First-principles data

Compound & System & Functional & Remark & Result \\
\hline
the gas-phase oxidative addition RhCl3 + N2H4 → Rh(NH2)2Cl3 & - & transition-state theory with Eckart tunneling on ωB97M-V//ωB97X-D3(BJ) & this method missed its lab check on rates; a ground state's spin is unsure; spin-contaminated; may be far slower at low pressure; the pair may be trapped as a complex & log10 k at 100 °C (high-pressure limit, k in cm³ molecule⁻¹ s⁻¹) -16.3; log10 k at 200 °C (high-pressure limit, k in cm³ molecule⁻¹ s⁻¹) -15.9; log10 k at 300 °C (high-pressure limit, k in cm³ molecule⁻¹ s⁻¹) -15.6; log10 k at 400 °C (high-pressure limit, k in cm³ molecule⁻¹ s⁻¹) -15.3 \\
amorphous In-Ga mixed oxide with a molar In-to-Ga ratio of 3:1 & O atom (neighbours In at 2.05 Å (which has 5 O), In at 2.06 Å (5 O), In at 2.10 Å (6 O)), pristine, quenched model 7, 1 eV broadening, energies calibrated against the measured ZnO peak & LAK with a full core hole on r2SCAN geometries & not checked against measurements; a learned potential made the glass & X-ray absorption cross-section σ at O K-edge peak 1 of 3 0.95 Mb; O K-edge absorption cross section at the 2nd of 3 peaks 0.71 Mb; absolute height of the 3rd of 3 oxygen K-edge absorption peaks 0.39 Mb \\